{"compound": "NbRuCoAl", "space_group": "P4mm", "system": "-2.4% biaxial strain in the (001) plane, other dimensions held", "method": "GGA-PBEsol", "softest optical mode frequency at q = 0 (negative if unstable) [cm⁻¹]": 178.8}
{"compound": "cubic MnZnCo₄S₈", "space_group": "F4̄3m", "method": "GGA-PBE", "crystal density [g/cm3]": 4.564, "nearest-neighbor distance averaged over all atoms [angstrom]": 2.277, "lattice parameter a [angstrom]": 9.624, "mean bond length between the Mn site and its 4 nearest neighbours [angstrom]": 2.331}
{"compound": "K4ZnPAs", "space_group": "R3m", "method": "HSE06@PBE", "calculated bandgap [eV]": 1.39}
{"compound": "orthorhombic NaCoO₂ (sodium cobalt oxide)", "space_group": "Pmmn", "method": "vdW-DF-cx", "remark": "doubtful: it includes the strain energy of another functional's geometry", "formation energy from the elements [eV atom⁻¹]": -1.36}